DFT results

single Pd adatom on a MoS2 monolayer by transition-state theory on rev-vdW-DF2 with r2SCAN+rVV10's prefactor (remark: the same calculation in r2SCAN+rVV10 missed its lab check on barriers) → adatom hop rate per path along the easy diffusion direction at 25 °C 1.2e+06 s⁻¹, adatom hop rate per path along the easy diffusion direction at 100 °C 2.5e+07 s⁻¹, adatom hop rate per path along the easy diffusion direction at 250 °C 7.7e+08 s⁻¹, adatom hop rate per path along the easy diffusion direction at 400 °C 5.2e+09 s⁻¹